Simulation summary

PW6B95-D3(BJ)//ωB97X-D3(BJ) predicts that the gas-phase protolysis Ti(N(CH3)2)3Cp + CH3OH → Ti(N(CH3)2)2(CH3O)Cp + HN(CH3)2 (remark: the same calculation in ωB97M-V missed its lab check on activation energies) has an activation enthalpy at 298 K relative to the separated reactants on the singlet surface of 14.0 kJ/mol.

PBE0-D3(BJ)//ωB97X-D3(BJ) gives the gas-phase oxidative addition CoCp(CO) + HBr → CoHCpBr(CO) (remark: the same calculation in ωB97M-V missed its lab check on activation energies) a ΔH‡(298 K) relative to separated reactants on the triplet surface of 5.4 kJ/mol.

PW6B95-D3(BJ)//ωB97X-D3(BJ) predicts that the gas-phase abstraction channel Co(tmeda)Cl2 + O → Co(CH3N(CH2)CH2CH2N(CH3)CH3)Cl2 + OH (tmeda: tetramethylethylenediamine) (remark: the same calculation in ωB97M-V missed its lab check on activation energies; the saddle lies below the separated products; a far lower saddle may exist) has an activation enthalpy ΔH‡ at 298 K (quartet pathway, relative to isolated reactants) of -77.5 kJ/mol.

r2SCAN-D4//ωB97X-D3(BJ) predicts that the gas-phase silylation SiF4 + Si2Cl6 → SiCl3SiF3 + SiCl3F (remark: not checked against measurements) has an activation enthalpy at 298 K relative to the separated reactants on the singlet surface of 288.4 kJ/mol.

PW6B95-D3(BJ)//ωB97X-D3(BJ) predicts that the formation of Nb(SiCl2CH3)(CH3)2Cl2 from Nb(CH3)3Cl2 and SiCl2 via gas-phase insertion (remark: the same calculation in ωB97M-V missed its lab check on activation energies; a lower saddle may exist) has an activation enthalpy at 298 K relative to the separated reactants on the singlet surface of 6.4 kJ/mol.

PW6B95-D3(BJ)//ωB97X-D3(BJ) predicts that the reaction of RuO(NH2)F3 with NH3 to form RuO(NH2)2F2 and HF in the gas phase (remark: the same calculation in ωB97M-V missed its lab check on activation energies) has an activation enthalpy at 298 K relative to the separated reactants on the singlet surface of -20.9 kJ/mol.

CCSD(T)//ωB97X-D3(BJ) gives the reaction of AlHCl2 with H2 to form AlH2Cl and HCl in the gas phase (remark: the same calculation in ωB97M-V missed its lab check on activation energies; the saddle lies below the separated products) an activation enthalpy at 298 K relative to the separated reactants on the singlet surface of 144.7 kJ/mol.

CCSD(T)//ωB97X-D3(BJ) (ωB97X-V for some structures) gives the reaction of WH2(O)Cl2 with H2 to form WH3(O)Cl and HCl in the gas phase (remark: the same calculation in ωB97M-V missed its lab check on activation energies; its basis overbinds saddles with such heavy atoms, so the barrier is probably too low) an activation enthalpy at 298 K relative to the separated reactants on the singlet surface of 108.3 kJ/mol.

PBE0-D3(BJ)//ωB97X-D3(BJ) (ωB97X-V for some structures) predicts that WHCl4 + SiH4 → WH2Cl3 + SiH3Cl (gas-phase ligand exchange) (remark: not checked against measurements; strong spin-orbit coupling is left out) has a ΔH‡(298 K) relative to separated reactants on the doublet surface of 32.5 kJ/mol.

ωB97M-V//ωB97X-D3(BJ) gives the bimolecular gas-phase exchange reaction SiH3N(CH3)2 + Ga(CH3)3 → SiH2(CH3)(N(CH3)2) + GaH(CH3)2 (remark: not checked against measurements) an activation enthalpy at 298 K relative to the separated reactants on the singlet surface of 75.9 kJ/mol.

r2SCAN-D4//ωB97X-D3(BJ) predicts that the reaction of SiHCl3 with PH3 to form PH2SiCl3 and H2 in the gas phase (remark: the same calculation in ωB97M-V missed its lab check on activation energies) has an activation enthalpy at 298 K relative to the separated reactants on the singlet surface of 205.3 kJ/mol.

r2SCAN-D4//ωB97X-D3(BJ) predicts that WO2Cl2 + SiH2I2 → WO2ClI + SiH2ClI (gas-phase ligand exchange) (remark: not checked against measurements) has an activation enthalpy at 298 K relative to the separated reactants on the singlet surface of 92.2 kJ/mol.

r2SCAN-D4//ωB97X-D3(BJ) predicts that the protonolysis channel of the gas-phase AlCl3 + CH3C(O)OH reaction leading to Al(CH3C(O)O)Cl2 + HCl (remark: the same calculation in ωB97M-V missed its lab check on activation energies) has an activation enthalpy at 298 K relative to the separated reactants on the singlet surface of -38.7 kJ/mol.

PBE0-D3(BJ)//ωB97X-D3(BJ) gives the formation of Mo(N(CH3)2)I3 and SiH3I from MoI4 and SiH3N(CH3)2 by gas-phase ligand exchange (remark: not checked against measurements) a ΔH‡(298 K) relative to separated reactants on the triplet surface of 15.4 kJ/mol.

PBE0-D3(BJ)//ωB97X-D3(BJ) gives the reaction of Al(C2H5)2I with HI to form Al(C2H5)I2 and C2H6 in the gas phase (remark: the same calculation in ωB97M-V missed its lab check on activation energies) an activation enthalpy at 298 K relative to the separated reactants on the singlet surface of -11.3 kJ/mol.

PBE0-D3(BJ)//ωB97X-D3(BJ) gives the gas-phase abstraction Rh(EtCp)(chd) + CH3 → Rh(cyclo[C(CH2CH2)CHCHCHCH])(chd) + CH4 (chd: 1,3-cyclohexadiene) (remark: the same calculation in ωB97M-V missed its lab check on activation energies) a ΔH‡(298 K) relative to separated reactants on the doublet surface of 39.9 kJ/mol.